Computed values

MS-B86bl run on Al2Au3(100) surface (Pnma), 17.9 Å film (remark: doubtful: it includes the strain energy of another functional's geometry) finished: surface energy σ = 1.28 J/m²
SevenNet-0 (machine-learned potential) run on Cs2IrOCl5 (Cmcm), (001) surface, 8.6 Å film finished: surface energy σ = 0.07 J/m²
HSE run on CuFeZr3(100) surface (C2/m), 7.8 Å film (remark: doubtful: it includes the strain energy of another functional's geometry) finished: surface energy σ = 1.78 J/m²
r²SCAN run on In3Sn (Pm-3m), (111) surface, 8.1 Å film finished: surface energy σ = 0.31 J/m²
BEEF-vdW run on Co2Pt6Ni (Fmmm), (010) surface, 16.8 Å film (remark: doubtful: it includes the strain energy of another functional's geometry) finished: surface energy σ = 1.56 J/m²
GAM run on AlGaInP3(110) surface (Cmc21), 11.6 Å film (remark: doubtful: it includes the strain energy of another functional's geometry) finished: surface energy σ = 0.61 J/m²
mBEEF run on K3OBr(100) surface (P4/mbm), 14.5 Å film (remark: doubtful: it includes the strain energy of another functional's geometry) finished: surface energy σ = 0.29 J/m²
MS-PBEl run on CrMo(110) surface (Pm-3m), 12.7 Å film (remark: doubtful: it includes the strain energy of another functional's geometry) finished: surface energy σ = 3.17 J/m²
r2SCAN+D4 run on CeCs2Cl6(111) surface (Fm-3m), 18.3 Å film finished: surface energy σ = 0.10 J/m²
GGA-PBEsol run on AlB3As4(11-20) surface (R3m), 8.7 Å film finished: surface energy σ = 0.95 J/m²
r²SCAN run on Fe3Pt (R-3m), (0001) surface, 3.4 Å film (remark: doubtful: it includes the strain energy of another functional's geometry) finished: surface energy σ = 2.12 J/m²
HSE run on IrCuS2(100) surface (C2/m), 17.5 Å film finished: surface energy σ = 0.81 J/m²
BEEF-vdW run on Co2Zr2Sc3(001) surface (C2/m), 14.9 Å film (remark: doubtful: it includes the strain energy of another functional's geometry) finished: surface energy σ = 1.51 J/m²
GGA-PBEsol run on Mg2Cd3Se2Te3 (Imm2), (010) surface, 4.5 Å film finished: surface energy σ = 0.29 J/m²
r2SCAN+SOC run on ZrCaP2(11-20) surface (R3m), 7.6 Å film (remark: doubtful: it includes the strain energy of another functional's geometry) finished: surface energy σ = 1.11 J/m²
DFT-LDA run on Ag3Rh2Mg4(10-10) surface (P-3m1), 3.8 Å film (remark: doubtful: it includes the strain energy of another functional's geometry) finished: surface energy σ = 1.62 J/m²
HSE run on SnMgPAs(010) surface (Cc), 4.2 Å film finished: surface energy σ = 0.58 J/m²
HISS run on Ti2VSi3 (Amm2), (010) surface, 7.5 Å film (remark: doubtful: it includes the strain energy of another functional's geometry) finished: surface energy σ = 2.35 J/m²
GGA-PBEsol run on Al2MgB6(10-10) surface (P6/mmm), 4.5 Å film finished: surface energy σ = 2.94 J/m²
PET-MAD-S 1.6 (machine-learned potential) run on Au3Sc(001) surface (Pmmn), 14.9 Å film finished: surface energy σ = 1.11 J/m²
PET-MAD-S 1.6 (machine-learned potential) run on AuCu3In (Imma), (100) surface, 8.2 Å film finished: surface energy σ = 1.23 J/m²
PET-OMat-S (machine-learned potential) run on YSc2Ir3 (P4/mmm), (101) surface, 12.3 Å film finished: surface energy σ = 1.85 J/m²
GGA-PBEsol run on Ir3Ge(101) surface (I4/mcm), 8.8 Å film finished: surface energy σ = 2.25 J/m²
GGA-PBEsol run on AlZr6N(11-20) surface (R-3), 4.2 Å film finished: surface energy σ = 1.88 J/m²